First-principles data

compound	case	functional	remark	result
clean TiN (100) facet	reaction [C4H9S]* + Mo(CO)6 → [C4H9S]Mo(CO)5* + CO at a full inhibitor layer of butanethiol (bound by BuSH → C4H9S* + ½ H2; 5.6 per nm²), slab cell with a surface area of 1.78 nm²	rev-vdW-DF2//r²SCAN+rVV10	not checked against measurements; from a constrained structure, not a true saddle; its electronic state is in doubt; the reference layer relaxed to a lower form	activation barrier (from the adsorbed state) 5.43 eV
clean Ru(0001) surface	reaction [C4H10O3Si]H* + RuO4 → [C4H10O3Si]ORuO2(OH)* at a full inhibitor layer of butyltrihydroxysilane (bound by Si(nBu)(OH)3 → SiC4H11O3* + ½ H2; 5.1 per nm²), slab cell with a surface area of 1.57 nm²	rev-vdW-DF2//r²SCAN+rVV10	not checked against measurements; the adsorbed precursor is ionized, so this holds only at about one per cell	activation barrier (from the adsorbed state) 1.42 eV
methylated amorphous SiO2 (a model of SiOCH), with 2.8 Si-CH3 and 1.4 OH per nm²	reaction Si(NCO)4 → SiC4N4O4(CH3)* (in which the surface's Si-C bond parts, with what it took from the surface in brackets), 1.45 nm² cell	rev-vdW-DF2//r²SCAN+rVV10	r2SCAN+rVV10 missed its lab check on barriers; one patch of a glass that a learned potential made; the slab may have a lower form	activation barrier (from the adsorbed state) 2.61 eV; transition-state energy (relative to the separated reactants) 1.90 eV
OH-terminated wz-CoO(0001), 5.7 bridge-bonded OH per nm², a model for cobalt's native oxide	reaction C2H5O* + H2 → EtOH + H* at a full inhibitor layer of ethanol (bound by EtOH + OH* → C2H5O* + H2O; 5.7 per nm²), slab cell with a surface area of 1.40 nm²	HSE06-D3(BJ)//r²SCAN+rVV10	r2SCAN+rVV10 missed its lab check on layers' densities and losses; includes a rearrangement of the surface; the reference surface relaxed to a lower form	activation barrier (from the adsorbed state) 0.68 eV
H-terminated Si(110) (one H per top-layer Si atom)	reaction GeCl4 → GeCl3* + Cl* (opening one of the surface's Si-Si bonds), slab cell with a surface area of 1.25 nm²	r²SCAN+rVV10	this method missed its lab check on barriers; a lower path may exist; a structure isn't fully relaxed	activation barrier (from the adsorbed state) 2.98 eV; transition-state energy (relative to the separated reactants) 2.67 eV
2×1-reconstructed Ge(100) with both atoms of each dimer terminated by one H apiece	reaction Ge-H* + MoOCl4 → Ge-Cl* + MoHOCl3, slab cell with a surface area of 1.28 nm²	r²SCAN+rVV10	this method missed its lab check on barriers; an electron probably moves on adsorption	activation barrier (from the adsorbed state) 0.89 eV
clean Pt(111) surface	reaction HfCp(NMe2)3 → C11H22HfN3* + H* (by C-H scission; HfCp(NMe2)3 = (cyclopentadienyl)tris(dimethylamido)hafnium), slab cell with a surface area of 1.07 nm²	r²SCAN+rVV10	this method missed its lab check on barriers; its electronic state is in doubt	activation barrier (from the adsorbed state) 0.80 eV; transition-state energy (relative to the separated reactants) -2.54 eV
clean W(110) surface	reaction Ru(acac)3 → Ru(acac)2* + acac* (Ru(acac)3 = tris(acetylacetonato)ruthenium), slab cell with a surface area of 1.48 nm²	RPBE//r²SCAN+rVV10	r2SCAN+rVV10 missed its lab check on barriers; a higher saddle may lie on the way; a lower path may exist; a structure isn't fully relaxed; crowded by its periodic images; the adsorbed molecule has a nearly broken bond	activation barrier (from the adsorbed state) 0.93 eV
monoclinic ZrO₂(1̄11), hydroxylated (4.5 bridging OH per nm²)	reaction Ru(acac)3 → Ru(acac)2* + acac* (Ru(acac)3 = tris(acetylacetonato)ruthenium), slab cell with a surface area of 1.33 nm²	rev-vdW-DF2//r²SCAN+rVV10	r2SCAN+rVV10 missed its lab check on barriers; a lower, reacted state exists	activation barrier (from the adsorbed state) 1.01 eV
bare Cu(111)	reaction C8H18O3P* → C8H17* + HO3P* at a full inhibitor layer of octylphosphonic acid (bound by OctPO3H2 → PC8H18O3* + ½ H2; 5.4 per nm²), 1.48 nm² cell	RPBE//r²SCAN+rVV10	r2SCAN+rVV10 missed its lab check on layers' densities and losses; a higher saddle may lie on the way; a surface atom is also pulled from its site; an unconfirmed saddle; other bonds change too	activation barrier 2.45 eV
Si₀.₅Ge₀.₅(100)-(2×1) slab with one Cl adsorbed on each atom of the surface dimers	reaction PH2(tBu) → PH(tBu)* + H* (PH2(tBu) = (tert-butyl)phosphine), slab cell with a surface area of 1.22 nm²	optB88-vdW//r²SCAN+rVV10	r2SCAN+rVV10 missed its lab check on barriers; a lower, reacted state exists; one random arrangement of the alloy	activation barrier (from the adsorbed state) 1.07 eV
a-HfO₂ slab with 6.7 surface OH per nm²	reaction C8H17S* + H* → OctSH at a full inhibitor layer of 1-octanethiol (bound by OctSH + OH* → C8H17S* + H2O; 4.2 per nm²), slab cell with a surface area of 1.19 nm²	rev-vdW-DF2//r²SCAN+rVV10	r2SCAN+rVV10 missed its lab check on layers' densities and losses; one patch of a glass that a learned potential made	activation barrier 0.58 eV; reaction energy (to the adsorbed products) -0.29 eV; reaction energy (to the separated products) 1.11 eV; desorption energy of the gaseous product 1.41 eV
amorphous Si3N4 with 4.3 NH2 and 4.3 NH per nm²	reaction [C4H10O3Si]H* + MoCl5 → [C4H10O3Si]MoCl4* + HCl at a full inhibitor layer of butyltrihydroxysilane (bound by Si(nBu)(OH)3 + NH2* → SiC4H11O3* + NH3; 3.4 per nm²), 1.16 nm² cell	optB88-vdW//r²SCAN+rVV10	not checked against measurements; from a constrained structure, not a true saddle; its edge-sharing tetrahedra may be unusually reactive; its electronic state is in doubt; one patch of a glass that a learned potential made; the slab has a lower form	activation barrier (from the adsorbed state) 0.98 eV
a-Al₂O₃ slab with 7.2 surface OH per nm²	reaction O-H* + ZnEt2 → O-ZnEt* + C2H6 (ZnEt2 = diethylzinc) at a full inhibitor layer of aniline (bound by aniline + OH* → C6H6N* + H2O; 4.5 per nm²), less one molecule per cell,, slab cell with a surface area of 1.11 nm²	optB88-vdW//r²SCAN+rVV10	not checked against measurements; crowded by its periodic images; one patch of a glass that a learned potential made; the slab has a lower form	activation barrier (from the adsorbed state) 0.98 eV
clean Mo(110) surface	reaction C3H10NSi* → CH3* + C2H7NSi* at a full inhibitor layer of hexamethyldisilazane (bound by SiMe3(NHSiMe3) → SiC3H10N* + SiC3H9*; 1.3 per nm²), slab cell with a surface area of 1.54 nm²	r²SCAN+rVV10	this method missed its lab check on layers' densities and losses	activation barrier 0.85 eV
bare cubic TaN(100), distorted	reaction SiMe2(NMe2)2 → C6H17N2Si* + H* (by C-H scission, with the H going to the surface's N; SiMe2(NMe2)2 = bis(dimethylamino)dimethylsilane), slab cell with a surface area of 1.54 nm²	r²SCAN+rVV10	this method missed its lab check on barriers; a structure isn't fully relaxed; the ideal slab's distortion is peculiar to this cell	activation barrier (from the adsorbed state) 0.86 eV; transition-state energy (relative to the separated reactants) -1.66 eV